First-principles data

Crystal & Symmetry & System & Theory & Density of states within about 0.4 eV of the Fermi energy [states/eV per atom] \\
\hline
Ag$_5$Cu & Amm2, orthorhombic & - & LDA & 0.275 \\
MoSi$_2$C$_3$ & P6$_3$mc, hexagonal & neutral C$_{Si}$ center (site 1 of 2), periodic cell with 48 atoms & HSE06 & 0.209 \\
TiMo$_3$Se$_7$Te & P1, triclinic & neutral O$_{i}$ center, periodic cell with 24 atoms & SOGGA11 & 0.187 \\
CaAuAl & Pnma, orthorhombic & neutral Ca$_{Au}$ center, periodic cell with 24 atoms & HSE06 & 0.383 \\
TiMoAl6 & P4/mmm & - & LDA & 0.407 \\
Ga$_4$Al$_4$N$_7$As & Cm, monoclinic & B$_{Al}$ center (site 1 of 4), 1 in every 8 substituted & optB88-vdW & 0.038 \\
Sc$_4$InN$_3$ & P6$_3$/mmc, hexagonal & neutral V$_{N}$ center (site 2 of 2), periodic cell with 48 atoms & r2SCAN & 0.295 \\
LaPd$_2$Ga & R$\bar{3}$m, rhombohedral & Zn$_{Ga}$ center, 1 in every 8 substituted & BEEF-vdW & 0.580 \\
Pd$_2$S$_3$ & Pmmn, orthorhombic & neutral V$_{Pd}$ center, periodic cell with 30 atoms & rVV10 & 0.345 \\
Au2Cu & I4/mmm & Ag substituting for Au, 1 in 18 & HSE06 & 0.233 \\
Sc7P3 & P63mc & neutral Sc vacancy (site 1 of 3), 40-atom cell & HSE12s & 0.645 \\
Si7C3 & Cm & - & PBEsol & 0.166 \\